{"formula": "amorphous hydrogenated silicon carbide (a-SiC:H) containing 42 at.% hydrogen (Si40C44H60 model)", "case": "reaction Si-C + HCl → Si-Cl + H-C of one molecule with one Si-C bond, at one 1.95 Å bond picked as typical, with the attacked Si bonded to 1 H and 3 C, and the leaving C to 4 Si at angles of 108°, 109° and 110° to the bond, with the molecule beside it, before it reacts", "xc": "r2SCAN+rVV10", "remark": "the glass is a bond-switching model", "distance between the attacked Si and the leaving C [angstrom]": 1.95, "r(Si_attacked–Cl_molecule) [angstrom]": 3.54, "separation between the incoming molecule's Cl and the transferred H [angstrom]": 1.30, "C(leaving)–H(transferred) distance [angstrom]": 4.16}
{"formula": "Si42C10O64 model of amorphous silicon oxycarbide containing 9 at.% carbon and no hydrogen", "case": "reaction Si-C + H2S → Si-SH + H-C of one molecule with one Si-C bond, at one 1.97 Å bond picked for a low product, with the attacked Si bonded to 3 O and 1 C, and the leaving C to 4 Si at angles of 100°, 110° and 111° to the bond, in the product", "xc": "r2SCAN+rVV10", "remark": "the glass is a bond-switching model", "distance between the attacked Si and the leaving C [angstrom]": 4.51, "r(Si_attacked–S_molecule) [angstrom]": 2.10, "separation between the incoming molecule's S and the transferred H [angstrom]": 5.25, "C(leaving)–H(transferred) distance [angstrom]": 1.10}